At the PBE0-D3(BJ)/SMD//B3LYP-D4 with 12 explicit outer waters level, the reaction [Sb(OH)6]⁻(aq) + C3H4O4(aq) ⇌ [Sb(C3H2O4)(OH)4]⁻(aq) + 2 H2O (ligand, in any protonation state: malonate) (remark: not checked against measurements, and ωB97M-V/SMD's mean absolute error on binding constants is 2.5 log units) shows a log10(Keq) at T = 25 °C of 5.4.